At the LAK level, a neutral scandium-on-palladium antisite defect (Sc_Pd) (10-fold site) in ScPd5Sb (P4/mmm, #123) (28-atom supercell, referenced to the pure elements) (remark: doubtful: it includes the strain energy of another functional's geometry) shows a formation enthalpy of 0.8 eV.